## RbPaF₆ (space group Cmme), conduction electrons
HSE06 + spin-orbit coupling results
remark: The electrons are so heavy that they may hop rather than move in bands, which the calculation assumes
thermopower at 300 K for a doping level of 1e+18 cm⁻³: -778 μV K⁻¹
thermopower at 300 K for a doping level of 1e+19 cm⁻³: -580 μV K⁻¹
thermopower at 300 K for a doping level of 1e+20 cm⁻³: -381 μV K⁻¹
thermopower at 300 K for a doping level of 1e+21 cm⁻³: -177 μV K⁻¹

## nadorite (PbSbO₂Cl), conduction electrons
r²SCAN + spin-orbit coupling results
thermopower at 300 K for a doping level of 1e+18 cm⁻³: -365 μV K⁻¹
thermopower at 300 K for a doping level of 1e+19 cm⁻³: -178 μV K⁻¹
thermopower at 300 K for a doping level of 1e+20 cm⁻³: -53 μV K⁻¹